Simulation summary

When MgMnRh2 [Fm-3m] is calculated with LAK (remark: not the ground state), the V/N is 15.0 Å³ per atom.